DFT results

Mg17Y2 in R-3m / r2SCAN (remark: metallic, and in good metals electrons carry most of the heat) / bulk/shear modulus ratio 1.32 / longitudinal sound velocity 6.19 km s⁻¹ / transverse elastic wave velocity v_t 3.80 km s⁻¹ / mean acoustic wave velocity 4.19 km s⁻¹ / Debye temperature (Θ_D) 433 K / minimum lattice thermal conductivity κ_min 0.92 W m⁻¹ K⁻¹